Computed values

[HISS] C16H22N2O4S in P1: computed minimum direct energy gap = 2.914 eV, orientationally averaged effective hole mass (harmonic average) = 1.960 mₑ
[hybrid DFT (HSE06)] Na2CaBr4 in I4/mmm: computed minimum direct energy gap = 4.477 eV, orientationally averaged effective hole mass (harmonic average) = 1.623 mₑ
[DFT (r2SCAN)] Ba2CaS3 in P-3m1, cell parameters taken from Ba2SrS3: computed minimum direct energy gap = 2.921 eV
[DFT (PBEsol)] LiZrNO in Pmmn: computed minimum direct energy gap = 1.712 eV
[DD-r2SCANH] CS14 in R-3m: computed minimum direct energy gap = 4.770 eV, median optical transition energy = 8.659 eV
[HSE06+D3(BJ)] C5H5Br5 in P21/c, pressurized to 8 GPa: computed minimum direct energy gap = 4.577 eV
[PBE0] PbHgSe2 in P3m1: computed minimum direct energy gap = 1.720 eV
[evGW0@r2SCAN] KPH in P1: computed minimum direct energy gap = 4.066 eV
[B3LYP] F in Cmce, pressurized to 6 GPa: computed minimum direct energy gap = 6.259 eV
[DD-r2SCANH] C16H6S6 in C2/c, pressurized to 1 GPa: computed minimum direct energy gap = 2.774 eV
[DFT (PBEsol)] KRb5Au2Br4 in C2/m: computed minimum direct energy gap = 3.331 eV
[hybrid DFT (HSE06)] In3GaN4 in P3m1: computed minimum direct energy gap = 0.959 eV
[HSE06+D3(BJ)] ZrSe3 in P21/m, (001) biaxial strain, ε = +1%: computed minimum direct energy gap = 1.506 eV
[DD-r2SCANH] TeAsBr in P3m1, cell parameters taken from TeAsI: computed minimum direct energy gap = 1.744 eV
[SOGGA11] Ca4Mg4Si3Ge in I4mm, +1% biaxial strain in the (001) plane: computed minimum direct energy gap = 0.381 eV
[SCAN] KAgO2 in Pmmm: computed minimum direct energy gap = 1.461 eV
[HSE06+D3] SnCl3Br in Pmn21, at 2 GPa: computed minimum direct energy gap = 4.221 eV, orientationally averaged effective hole mass (harmonic average) = 1.625 mₑ
[hybrid DFT (HSE06)] Cd7HgS7Se in R3m: computed minimum direct energy gap = 1.109 eV
[HSE06+D3] CH6N4O4 in P21/c, pressurized to 2 GPa: computed minimum direct energy gap = 3.679 eV
[r2SCAN+rVV10] BaLi4Bi2 in R-3m: computed minimum direct energy gap = 1.112 eV
[ωB97X] RbPbCl3 in R-3: computed minimum direct energy gap = 9.069 eV
[DFT (r2SCAN)] Ga4AlSb5 in Cm, (11-20) biaxial strain, ε = +0.8%: computed minimum direct energy gap = 0.392 eV [lab value: Al0.2Ga0.8Sb (alloy, F-43m): band gap 0.94 eV (300 K, cast ingot, p-type 8.6e17 to 2.8e18 cm-3, optical)]
[hybrid DFT (HSE06)] Sr2Bi2O7 in C2/m: computed minimum direct energy gap = 2.730 eV
[DFT (LDA)] Cu2Ga4S6IBr in P1, at 4.5 GPa: computed minimum direct energy gap = 1.191 eV